Q: What does r²SCAN+rVV10 give for a (0001)-oriented surface of HgFr4Sb2 (R-3m, no. 166)?
A: The surface formation energy is 0.1 J/m2.

Q: What does r2SCAN give for the (0001) surface of Fr3(TeO3)I (P3)?
A: The surface formation energy is 0.1 J/m2.

Task: estimate the r2SCAN result for a (321)-oriented surface of Pb4KB3N6 (Im-3m, no. 229) (remark: perhaps lowered by a distortion).
Answer: surface formation energy 0.1 J/m2

Task: estimate the r2SCAN result for a (20-23)-oriented surface of Ti4GeN3 (P63/mmc, no. 194).
Answer: surface formation energy 1.9 J/m2

Task: estimate the r2SCAN result for a (2-1-13)-oriented surface of Al2GaScO6 (R3, no. 146).
Answer: surface formation energy 1.6 J/m2

Task: estimate the r2SCAN result for a (111)-oriented surface of MoLaN3 (Ama2, no. 40).
Answer: surface formation energy 0.9 J/m2

Q: What does r2SCAN give for a (131)-oriented surface of SrCsI3 (Cmcm, no. 63)?
A: The surface formation energy is 0.2 J/m2.

Q: What does r²SCAN+rVV10 give for the (100) surface of PbSe2 (Pa-3)?
A: The surface formation energy is 0.3 J/m2.

Task: estimate the r2SCAN result for a (105)-oriented surface of Pt2Mn (I4/mmm, no. 139).
Answer: surface formation energy 1.8 J/m2

Task: estimate the r2SCAN result for the (001) surface of Nb6Mn6ZnGaSi4 (C2/m).
Answer: surface formation energy 2.3 J/m2

Q: What does r2SCAN give for a (011)-oriented surface of cristobalite-type PON (I212121, no. 24)?
A: The surface formation energy is 1.3 J/m2.

Task: estimate the r2SCAN result for a (0001)-oriented surface of rhombohedral Al4C3.
Answer: surface formation energy 1.2 J/m2

Task: estimate the r²SCAN+rVV10 result for the (11-20) surface of BiSbSe3 (R3m).
Answer: surface formation energy 0.5 J/m2

Q: What does r2SCAN give for the (110) surface of MgZn3Se4 (Pmn21)?
A: The surface formation energy is 0.4 J/m2.

Q: What does r2SCAN give for the (0001) surface of Na2Ti3Cl8 (R-3m)?
A: The surface formation energy is 0.3 J/m2.

Q: What does r²SCAN+U give for a (111)-oriented surface of Mn3CuF8 (C2/m, no. 12)?
A: The surface formation energy is 0.4 J/m2.

Task: estimate the r²SCAN+U result for a (102)-oriented surface of FeCuHoSrO5 (P4mm, no. 99).
Answer: surface formation energy 1.1 J/m2

Task: estimate the r2SCAN result for a (100)-oriented surface of AlFe4Ta2Si (P4/mmm, no. 123).
Answer: surface formation energy 2.4 J/m2

Task: estimate the r2SCAN result for a (22-1)-oriented surface of AgCsI2 (C2/c, no. 15).
Answer: surface formation energy 0.1 J/m2

Task: estimate the r²SCAN+rVV10 result for a (10-11)-oriented surface of SnCdAs2 (R-3m, no. 166).
Answer: surface formation energy 0.7 J/m2

Q: What does r2SCAN give for the (102) surface of Nb2Mn (I4/mmm) (no spin)?
A: The surface formation energy is 2.7 J/m2.

Task: estimate the r2SCAN result for a (100)-oriented surface of NiRb2As2 (Cmcm, no. 63) (NM calculation).
Answer: surface formation energy 0.4 J/m2

Task: estimate the r2SCAN result for a (100)-oriented surface of TaTi2O2N3 (Cmcm, no. 63).
Answer: surface formation energy 1.1 J/m2

Q: What does r2SCAN give for the (01-12) surface of ZrMnBe2B2 (P-3m1)?
A: The surface formation energy is 2.5 J/m2.